First-principles data

Task: estimate the DD-r²SCANH result for a Ge dopant on a P site in Mg2BiPO6 (space group Cmcm, no. 63) (1 in 4).
Answer: theoretical gap between filled and empty levels 3.763 eV, net spin moment of the cell 1 μB and largest spin moment on one atom 0.798 μB

Task: estimate the GGA-PBEsol result for LiBaBi (space group P4/nmm, no. 129).
Answer: theoretical gap between filled and empty levels 0.111 eV